DFT-r2SCAN gives V2AlC on AlGaN2(000-1) a specific interface energy γi of -0.07 J m⁻².

DFT-r2SCAN predicts that the Si(100)/Ti5Si3 interface, with segregated Sr has a specific interface energy γi of 0.83 J m⁻².